DFT results

Compound	System	Method	Remark	Result
gaseous CoI(CO)3⁻	doublet, anion of: tricarbonyliodocobalt	ωB97X-D3(BJ)	-	ZPE 0.653 eV; min. harmonic vib. freq. 37 cm^-1; highest harmonic vibrational frequency 2114 cm^-1
gaseous AlMe(OAc)⁻	singlet, anion of: (acetato)(methyl)aluminium	ωB97X-D3(BJ)	-	ZPE 2.332 eV
gaseous Sn(CF3)⁻	triplet, anion of: (trifluoromethyl)tin	ωB97X-D3(BJ)	-	ZPE 0.330 eV; min. harmonic vib. freq. 174 cm^-1; highest harmonic vibrational frequency 1114 cm^-1
gaseous TiCl(NH3)⁺	triplet, cation of: amminechlorotitanium	ωB97X-D3(BJ)	-	ZPE 1.083 eV; min. harmonic vib. freq. 79 cm^-1; highest harmonic vibrational frequency 3547 cm^-1
gaseous Mo(O)H	name: hydridooxomolybdenum	ωB97X-D3(BJ)	-	ZPE 0.214 eV
gaseous VOCl3⁺	doublet, cation of: trichlorooxovanadium	ωB97X-D3(BJ)	-	ZPE 0.212 eV; min. harmonic vib. freq. 79 cm^-1; highest harmonic vibrational frequency 1228 cm^-1
gaseous TiCl4(OH2)	name: aquatetrachlorotitanium	ωB97X-D3(BJ)	-	ZPE 0.844 eV; min. harmonic vib. freq. 68 cm^-1; highest harmonic vibrational frequency 3905 cm^-1
gaseous SnH3(SiH3)⁺	doublet, cation of: trihydrido(silyl)tin	ωB97X-D3(BJ)	-	ZPE 1.180 eV; min. harmonic vib. freq. 93 cm^-1; highest harmonic vibrational frequency 2327 cm^-1
gaseous RhCp2	name: bis(cyclopentadienyl)rhodium	ωB97X-D3(BJ)	-	ZPE 4.550 eV
gaseous FeCl(CO)2	name: dicarbonylchloroiron	ωB97X-D3(BJ)	a ground state's spin is unsure	ZPE 0.429 eV; min. harmonic vib. freq. 53 cm^-1; highest harmonic vibrational frequency 2216 cm^-1
gaseous Sb(SiH3)⁻	doublet, anion of: (silyl)antimony	ωB97X-D3(BJ)	-	ZPE 0.639 eV; min. harmonic vib. freq. 341 cm^-1; highest harmonic vibrational frequency 2118 cm^-1
gaseous Si2⁺	quartet, cation of: disilicon	ωB97X-D3(BJ)	-	ZPE 0.032 eV; harmonic vibrational frequency 514 cm^-1
gaseous Sr(C5Me5)	name: (pentamethylcyclopentadienyl)strontium	ωB97X-D3(BJ)	-	ZPE 6.038 eV
gaseous RhCl2Br⁻	quartet, anion of: bromodichlororhodium	ωB97X-D3(BJ)	a ground state's spin is unsure	ZPE 0.066 eV
gaseous ZrH2F2⁻	doublet, anion of: difluorodihydridozirconium	ωB97X-D3(BJ)	-	ZPE 0.352 eV; min. harmonic vib. freq. 115 cm^-1; highest harmonic vibrational frequency 1470 cm^-1
gaseous Ru(EtCp)Me(CO)⁻	doublet, anion of: carbonyl(ethylcyclopentadienyl)(methyl)ruthenium	ωB97X-D3(BJ)	-	ZPE 4.997 eV
gaseous SiCpCl2⁻	singlet, anion of: dichloro(cyclopentadienyl)silicon	ωB97X-D3(BJ)	-	ZPE 2.352 eV
gaseous Pd(allyl)2	name: bis(allyl)palladium	ωB97X-D3(BJ)	-	ZPE 3.873 eV
gaseous GaMe(NEt2)⁺	singlet, cation of: (diethylamido)(methyl)gallium	ωB97X-D3(BJ)	-	ZPE 4.786 eV
gaseous TaF4(OSiMe3)	name: tetrafluoro(trimethylsiloxo)tantalum	ωB97X-D3(BJ)	-	ZPE 3.407 eV
gaseous ZnMe2(NCMe)	name: (acetonitrile)dimethylzinc	ωB97X-D3(BJ)	-	ZPE 3.187 eV
gaseous B(allyl)Cl2⁻	doublet, anion of: (allyl)dichloroborane	ωB97X-D3(BJ)	-	ZPE 2.027 eV
gaseous B(OiPr)3	name: triisopropoxyborane	ωB97X-D3(BJ)	-	ZPE 8.277 eV
gaseous Li(MeCp)⁺	doublet, cation of: (methylcyclopentadienyl)lithium	ωB97X-D3(BJ)	-	ZPE 3.012 eV
gaseous WH	name: tungsten monohydride	ωB97X-D3(BJ)	-	ZPE 0.119 eV; harmonic vibrational frequency 1917 cm^-1
gaseous GaF3(OMe2)	name: (dimethyl ether)trifluorogallium	ωB97X-D3(BJ)	-	ZPE 2.430 eV
gaseous LaMe2⁺	singlet, cation of: dimethyllanthanum	ωB97X-D3(BJ)	-	ZPE 1.818 eV
gaseous NiCp(OH)⁺	doublet, cation of: (cyclopentadienyl)(hydroxo)nickel	ωB97X-D3(BJ)	-	ZPE 2.650 eV
gaseous 4-ClC6H4NH2⁺	doublet, cation of: 4-chloroaniline	ωB97X-D3(BJ)	-	ZPE 2.982 eV
gaseous GaMe2F⁺	doublet, cation of: fluorodimethylgallium	ωB97X-D3(BJ)	-	ZPE 1.961 eV
gaseous Ti(OMe)⁻	triplet, anion of: methoxotitanium	ωB97X-D3(BJ)	-	ZPE 1.090 eV; min. harmonic vib. freq. 65 cm^-1; highest harmonic vibrational frequency 2984 cm^-1
gaseous ZnEt(NMe2)⁻	doublet, anion of: (dimethylamido)(ethyl)zinc	ωB97X-D3(BJ)	the ion is at best metastable	ZPE 3.907 eV